DFT results

hydroxylated (0001) surface of α-Al₂O₃ with a bridging OH density of 15.3 nm⁻², C atom (in C4H12NSi; bonded to 3 H and C; one of 2 alike) of the adsorbed product of the step O-H* + SiH2(NEt2)2 → O-SiH2(NEt2)* + HNEt2, surface coverage 0.73 nm⁻² by r2SCAN ΔSCF on r2SCAN+rVV10 geometries (remark: its lab check passed, but had no case like this; the product may have lower forms) → C 1s BE (vs. E_vac of the adsorbate-free surface, one-point calibration to experiment) 289.38 eV
monoclinic (P21/c) ZrO2, clamped to the polar phase's (001) plane at 0% biaxial strain, in its own lowest orientation by r2SCAN+rVV10 → Zr effective coordination number 6.7, average bond length lav of Zr 2.141 Å, O effective coordination number 3.4, average bond length lav of O 2.141 Å
3C-silicon carbide [F4̄3m], vanadium dopant on a silicon site, q = +1, n_def = 1 × 10²⁰ cm⁻³, no scattering by free carriers by HSE06 (partly with r2SCAN force constants) + T-matrix and Boltzmann transport (remark: the same calculation in r2SCAN missed its lab check on dopants that give free carriers; the defect's scattering is probably a little low; may not be converged in the phonon mesh; from a small supercell, whose images affect the defect strongly) → LTC at room temperature with the defect modelled solely by changes in interatomic force constants 392 W/m-K
gas-phase reaction MoF3Cl2 → MoF2Cl2 + F by ωB97M-V//PBE0-D3(BJ) → bond dissociation energy at 298 K (as an enthalpy) 351.0 kJ mol⁻¹, ΔrG (298 K, 1 bar) 308 kJ mol⁻¹, ΔrG (500 K, 1 bar) 279 kJ mol⁻¹, ΔrG (700 K, 1 bar) 250 kJ mol⁻¹
α-cristobalite SiO2(101) with 4.9 single silanols per nm², Al atom (in C2H6Al; bonded to 2 C, and to 2 O of the surface) of the adsorbed product of the step O-SiMe3* + AlMe3 → O-AlMe2* + SiMe4 (earlier: SiMe3(NMe2) binds at O-H and loses NMe2 as HNMe2), coverage 0.61 per nm² by HSE06 ΔSCF on r2SCAN+rVV10 geometries (remark: not checked against measurements; the product may have lower forms) → ΔBE(Al 2p3/2) vs. Al bonded to 3 C in AlMe3(g) -0.27 eV
ferroelectric LiNbO3 [R3c], W on Nb's site by HSE (remark: a less sure level; a charge may not be stable) → emission FWHM at room temperature for hole capture in charge state 0 0.72 eV
wurtzite ZnO [P63mc], F on O's site next to a vacancy of Zn, charge 0, spin 1/2, about C1 symmetry, nucleus: Zn with 4 O at 1.94 to 2.00 Å, 2.0 Å from the atom with the most spin, the lower in isotropic coupling's size of 2 such by DD-PBE0 on HSE06 geometries (remark: the isotropic part lacks core polarization) → ⁶⁷Zn Fermi contact parameter a -18.1 MHz, axial component (A∥ − A_iso)/2 of the ⁶⁷Zn hyperfine tensor -1.75 MHz
the gas-phase dissociative electron attachment e⁻ + WF5(NHMe) → WF4(NHMe)⁻ + F by r2SCAN-D4//ωB97X-D3(BJ) (remark: not checked against measurements) → 0 K thermochemical threshold energy 3.65 eV
the gas-phase ligand exchange MoH2Cp2 + AlCl3 → MoH2CpCl + AlCpCl2 by PBE0-D3(BJ)//ωB97X-D3(BJ) (remark: not checked against measurements) → H(TS) − ΣH(isolated starting reactants) at 298 K for step 1 of 2 on the singlet path 33.7 kJ mol⁻¹
sulfur impurity at the (112̄1)[11̄00] symmetric tilt boundary in hexagonal close-packed ruthenium, 0.84 nm² per solute atom by GGA-PBEsol (remark: only its sign in r2SCAN was checked against measurements) → Rice-Wang strengthening energy per solute atom (positive = strengthening, negative = embrittling), solute in its most stable site on either fracture surface -3.42 eV
bixbyite indium oxide [Ia3̄], hydrogen-nitrogen pair (Hᵢ–N_O), lowest formation energy configuration for each q by DD-r2SCAN (remark: the pair may not be bound; not checked against measurements) → (+3/0) defect level above the top of the valence band 1.45 eV, dε(+3/0)/dP, referenced to the VBM -19 meV/GPa, ∂(E_CBM − ε(+3/0))/∂P 55 meV/GPa
Sc(CH3C(O)CHC(CH2)O) adsorbed on Sc/Si-terminated ScSi(010) (axes c < a < b) by rev-vdW-DF2 → total net Bader charge summed over the adsorbate atoms -1.03 e, adsorbate-induced work function change, one adsorbate per 1.16 nm² 0.26 eV, wavenumber of the stiffest harmonic adsorbate mode 3077 cm^-1
bare (100) face of TiN, reaction [C4H9S]* + Mo(cht)(CO)3 → [C4H9S]Mo(cht)(CO)2* + CO (Mo(cht)(CO)3 = tricarbonyl(cycloheptatriene)molybdenum) at a full inhibitor layer of butanethiol (bound by BuSH → C4H9S* + ½ H2; 5.6 per nm²), A = 1.78 nm² per cell by r2SCAN+rVV10 (remark: not checked against measurements; from a constrained structure, not a true saddle; the reference layer relaxed to a lower form) → transition-state level, with the zero of energy at the separated reactants 4.77 eV
the gas-phase dissociation SnMe(OMe)3 → Sn(OMe)3 + CH3 by ωB97M-V//ωB97X-D3(BJ) (remark: not checked against measurements) → energy required to break the bond at T = 0 K 2.90 eV
gas-phase reaction ZrF4(py) → ZrF4 + pyridine, py: pyridine by PBE0-D3(BJ) (remark: not checked against measurements) → bond dissociation energy at 298 K (as an enthalpy) 96.9 kJ mol⁻¹, molar reaction entropy Δ_rS_m at 298 K and 1 bar 145 J/(mol K)
AlN(0001) slab in which three of every four top aluminum atoms carry NH₂ and the fourth carries NH₃, Hf(NO3)4 adsorbed, at a gas pressure of 10 Pa, in a 1.00 nm² simulation cell by transition-state theory on ωB97M-V//r2SCAN+rVV10 (remark: not checked against measurements; the adsorbed molecule has a nearly broken bond; the polar slab has an unscreened field) → log10 of the equilibrium fractional coverage by the intact molecule at 250 °C, ignoring reactions -7.4
cluster of 3 Pt atoms on Cu(111), prior to any reaction with the substrate by RPBE (remark: the same calculation in r2SCAN+rVV10 missed its lab check) → energy of the heaped or upright form less the flat-lying form 1.47 eV
pristine W(110), reaction HfCp(NMe2)3 → C11H22HfN3* + H* (by C-H scission; HfCp(NMe2)3 = (cyclopentadienyl)tris(dimethylamido)hafnium) at a full inhibitor layer of benzenethiol (bound by PhSH → C6H5* + S* + ½ H2; 2.0 per nm²), at a gas pressure of 10 Pa, in a 1.48 nm² simulation cell by transition-state theory on rev-vdW-DF2//r2SCAN+rVV10 (remark: not checked against measurements; with estimated vibrations) → Arrhenius activation energy of the reaction from the adsorbed state at 250 °C 0.51 eV, log10(k/s⁻¹) from the adsorbed state at 250 °C 3.3, log10 of the reactive sticking probability at 250 °C -8.3
CoCl2(10-14), reaction Co(PEt3)* + PEt3(g) → Co(PEt3)2* at a top Co atom (originally bonded to 5 Cl), 1.49 nm² cell by r2SCAN+rVV10 (remark: not checked against measurements; another spin state is close in energy; crowded by its periodic images) → reaction energy of the ligand uptake step -0.68 eV
magnesium plumbide (Mg₂Pb) [Pnma], r2SCAN-relaxed structure, b < a < c by r2SCAN with spin–orbit coupling + Boltzmann transport with a constant mean free path (remark: not checked against measurements) → orbital contribution to the transverse MR ratio (3-axis avg., B·λ = 100 T·nm) 2.2 %, orbital contribution to the transverse MR ratio (3-axis avg., B·λ = 1000 T·nm) 60 %, ordinary (orbital) longitudinal magnetoresistance averaged over three axes at a field–mean-free-path product of 100 T nm 0.41 %, ordinary (orbital) longitudinal magnetoresistance averaged over three axes at a field–mean-free-path product of 1000 T nm 5.2 %
ruthenium aluminide (RuAl) [Pm3̄m], silicon on a ruthenium site at an antiphase domain boundary lying on (110), displacement vector 1/2[11̄1], after lateral displacement from the ideal structure by RPBE on r2SCAN geometries (remark: not checked against measurements; the reference site may not be converged) → E_seg at the site nearest the fault plane, negative for binding -0.198 eV
conversion of adsorbed AlH(CH₃)₂Br and adsorbed TiBr₃ into adsorbed Al(CH₃)₂Br and adsorbed TiHBr₃ on Al-terminated Al₃Ti(110) by harmonic transition-state theory on rev-vdW-DF2 (remark: this method missed its lab check on barriers; the program warned about an electronic state; the path may rise further; only an estimate, as no saddle converged; further bonds break past the saddle) → log10 of the forward rate coefficient in s⁻¹ per surface site at 200 °C, for unit coverages of the reactants 6.5, log10 of the forward rate coefficient in s⁻¹ per surface site at 300 °C, for unit coverages of the reactants 7.6, log10 of the forward rate coefficient in s⁻¹ per surface site at 400 °C, for unit coverages of the reactants 8.4
protolytic elimination of CH₄ from AlH(CH₃)₂ + N₂H₄ to form AlH(NH₂NH)(CH₃) in the gas phase by transition-state theory with Eckart tunneling on PW6B95-D3(BJ)//ωB97X-D3(BJ) (remark: the same calculation in ωB97M-V missed its lab check on rates) → common logarithm of the high-pressure limiting rate coefficient in cm³ molecule⁻¹ s⁻¹ at 100 °C -16.6, common logarithm of the high-pressure limiting rate coefficient in cm³ molecule⁻¹ s⁻¹ at 200 °C -16.2, common logarithm of the high-pressure limiting rate coefficient in cm³ molecule⁻¹ s⁻¹ at 300 °C -15.8, common logarithm of the high-pressure limiting rate coefficient in cm³ molecule⁻¹ s⁻¹ at 400 °C -15.5
amorphous In-Ga-Zn oxide (In:Ga:Zn = 5:1:6), O atom (bonded to 2 In and 2 Zn; 3.58 Å from the defect) at an O vacancy holding one H (charge +1; as H on metal; the missing O was bonded to 2 In and 2 Zn; nearest metals Zn at 1.9 Å, In at 2.0 Å, In at 2.2 Å, Zn at 2.4 Å and Zn at 3.0 Å) by r²SCAN (remark: not checked against measurements; a learned potential made the glass; without the cell's charged background, about 0.2 eV higher per unit of positive charge; with the core hole its sign may differ) → initial-state O 1s core-level binding energy shift relative to the O average in the defect-free film 0.66 eV, initial-state O 1s core-level binding energy shift relative to the same atom in the defect-free structure 0.01 eV
Ti₂AlC [P6₃/mmc], hydrogen diffusing interstitially, without tunneling correction, along the fastest diffusion direction, parallel to the (001) plane, p(H₂) = 1 bar, dilute-solution approximation, compound formation ignored by r2SCAN + harmonic transition-state theory (remark: not checked against measurements; beyond the dilute limit, so only a formal value) → base-10 logarithm of the permeability in atoms per meter per second at 100 °C 17.4, base-10 logarithm of the permeability in atoms per meter per second at 400 °C 18.1
the gas-phase reaction YCl3(CO) → YCl3 + CO by a collision-limit estimate on ωB97M-V//PBE0-D3(BJ) (remark: not checked against measurements) → upper limit of log10 k∞ (k∞ in s⁻¹) at 200 °C 10.5, upper limit of log10 k∞ (k∞ in s⁻¹) at 300 °C 11.6, upper limit of log10 k∞ (k∞ in s⁻¹) at 400 °C 12.3
decomposition of surface-bound CCHCHCHC to surface-bound CHCHC and CHC on aluminum-terminated Al₃Ta(110) by harmonic transition-state theory on optB88-vdW//rev-vdW-DF2 (remark: the same calculation in rev-vdW-DF2 missed its lab check on barriers) → log10 of the rate constant of the forward reaction in s⁻¹ at 200 °C -2.4, log10 of the rate constant of the forward reaction in s⁻¹ at 300 °C 0.3, log10 of the rate constant of the forward reaction in s⁻¹ at 400 °C 2.2, log10 kb (s⁻¹ per site, unit coverages) at 300 °C 3.8
monoclinic HfO₂, space group P21/c, doped with aluminum (6.25% of cation sites) and containing 1.56% compensating oxygen vacancies, film constrained in plane to the (001) net of the polar phase, biaxially strained by +1%, own lowest-energy orientation, alloy modeled by one Hf₃₀Al₂O₆₃ SQS by DFT-LDA (remark: not checked against measurements) → pseudocubic short-axis length 5.008 Å, intermediate pseudocubic lattice parameter 5.094 Å, largest pseudocubic lattice parameter 5.218 Å
amorphous InGaZnO4 of low density (4.75 g/cm³), Ga atom (bonded to 4 O; to 5 O without the defect; 2.18 Å from the defect) at an O vacancy holding one H (charge +1; as H on metal; the missing O was bonded to 1 In, 1 Ga and 2 Zn; nearest metals Zn at 1.7 Å, Zn at 1.9 Å, Ga at 2.2 Å, In at 2.5 Å and Zn at 3.1 Å) by r²SCAN (remark: not checked against measurements; a learned potential made the glass; without the cell's charged background, about 0.2 eV higher per unit of positive charge; with the core hole its sign may differ) → initial-state Ga 1s core-level binding energy shift relative to the Ga average in the defect-free film 0.69 eV, initial-state Ga 1s core-level binding energy shift relative to the same atom in the defect-free structure 0.35 eV
S in place of one Rh atom 5.2 Å below the Rh(110) surface by rev-vdW-DF2 → z(S) − z(top atoms of clean surface) -4.81 Å, deviation of the sulfur atom from the regular lattice position 0.54 Å, S–Rh nearest-neighbour distance 2.31 Å, q_Bader(S) -0.24 e, maximum atomic displacement d_max in the host 0.07 Å
ZrO₂ (polar orthorhombic, Pca2_1) co-doped with La on 3.12% and Gd on 3.12% of cation sites, with charge-compensating vacancies on 1.56% of the O sublattice, no applied stress, Zr₃₀LaGdO₆₃ quasirandom supercell (one configuration), homogeneous reversal via polar-spacer layer interchange by HSE06 on r2SCAN+rVV10 geometries (remark: 4f levels left out) → calculated Eg (at the transition state) 5.08 eV
pristine Co(0001), bis(ethylcyclopentadienyl)ruthenium adsorbed on a full inhibitor layer of ethanol (bound by EtOH → C2H5O* + ½ H2; 5.4 per nm²), less one molecule per cell,, A = 1.47 nm² per cell by transition-state theory on r2SCAN+rVV10 (remark: not checked against measurements; the reference layer relaxed to a lower form; with estimated vibrations) → log10 k_des (k_des in s⁻¹) for desorption of the intact molecule at 150 °C 12.4